First-principles data

When Si dangling bond with two Si and one O back bonds near the Si(001)/HfO2 interface (0.6 Å into the Si from interface 2, the lower (001) face of Si against HfO2, total charge 0, reaction: Si• + H2O → Si-OH + H) is calculated with r²SCAN+rVV10 (remark: one path at one site in one model; the released atom ends up bonded, not free; not checked against measurements), the energy of the final state relative to the neutral dangling bond alone and H2O in the gas is -1.12 eV. We ran r2SCAN on a T4-type C adatom (directly above a second-layer C) with a dangling bond backed by three Si, near SiO2 on the polar faces of 4H-SiC (0.5 Å into the amorphous SiO2 from interface 1, the Si face, (0001), of 4H-SiC against SiO2, total charge 0, reaction: among the atoms of C• + H2O, a step that breaks Si-C and O-H and forms C-H) (remark: one path at one site in one model; not checked against measurements) and found that its energy of the final state relative to the neutral dangling bond alone and H2O in the gas is -3.35 eV.